| Formula | Space group | Case | Theory | Remark | Result | lab value |
|---|---|---|---|---|---|---|
| W2VSi2Ge | Cmmm, no. 65 | - | HSE03 | - | theoretical band gap E_g 0.00 eV | - |
| potassium rhodium selenide (KRhSe2) | P-3m1, no. 164 | - | MACE-MPA-0 (machine-learned potential) | - | formation energy from the elements -0.71 eV/atom | - |
| magnesium zinc cadmium oxide (MgZnCdO3) | P1, no. 1 | - | hybrid DFT (HSE06) | - | V/N 13.2 Å^3/atom | - |
| sodium lead iodide (Na2PbI4) | Cmmm, no. 65 | - | DFT-PBEsol | - | incompressibility 11 GPa | - |
| GaAlSSe2 | Cc | -4.5% biaxial strain in the (001) plane | hybrid DFT (HSE06) | - | longest Al bond length in the first coordination shell 2.430 angstrom; lattice strain Δd/d_0 of the (001) planes 1.261 % | - |
| Ge2Sn5Si | Cmm2 | - | GFN1-xTB (tight binding) | doubtful: it relaxed to a cell whose proportions differ from the given one's by over 8%; without LO-TO splitting | highest optical phonon frequency at Γ 376 cm-1 | - |
| intermetallic Ag2Au2Sn | Cm, no. 8 | - | MACE-MPA-0 (machine-learned potential) | - | speed of sound (shear waves, polycrystal) 1.061 km/s; Debye temperature derived from elastic moduli 133.9 K | - |
| intermetallic AuIn | P63/mmc, no. 194 | - | hybrid DFT (HSE06) | doubtful: it includes the strain energy of another functional's geometry | formation energy from the elements -0.23 eV/atom | AuIn (phase not stated): formation enthalpy -10.8 kcal/mol (298.15 K) |
| B2 nickel monoaluminide | - | - | DFT (r2SCAN) | - | C44 135.7 GPa; Poisson's ratio (Voigt–Reuss–Hill average) 0.302; speed of sound (longitudinal, polycrystalline) 7.003 km/s; speed of sound (shear waves, polycrystal) 3.732 km/s; Debye temperature derived from elastic moduli 546.7 K | C44 116.8 GPa (single crystal), Poisson's ratio 0.313 (298 K) |
| CaGa2Se2Te2 | Cccm, no. 66 | - | PET-OMAD-S (machine-learned potential) | - | lowest optical phonon frequency at Γ (imaginary shown as negative) 37.60 cm-1; average lattice thermal conductivity at 300 K 1.252 W m-1 K-1; directionally averaged lattice thermal conductivity at 300 K without isotope scattering 1.266 W m-1 K-1 | - |
| Al3BN2P2 | P-4m2 | +2.4% biaxial strain in the (001) plane, other dimensions held | optB88-vdW | - | lowest optical phonon frequency at Γ (imaginary shown as negative) 178.8 cm-1 | - |
| Si7C | P-4m2, no. 115 | under 10 GPa | Tersoff (force field) | doubtful: it relaxed to a cell whose proportions differ from the given one's by over 8% | V/N 15.9 Å^3/atom | - |
| B2PSb | R3m, no. 160 | (0001) biaxial strain, ε = +4.5% | DFT (r2SCAN) | - | lattice strain Δd/d_0 of the (0001) planes -0.967 % | - |
| calcium lanthanum copper arsenide (CaLaCu2As2) | P-3m1, no. 164 | - | DFT (r2SCAN) | - | formation energy from the elements -1.01 eV/atom | - |
| Zn8SeTe7 | P-42m, no. 111 | - | Stillinger-Weber (force field) | without LO-TO splitting | highest optical phonon frequency at Γ 299 cm-1 | - |
| MgCd3S3Te | Pmn21, no. 31 | - | r²SCAN+D4 | - | average electron effective mass 0.18 mₑ | - |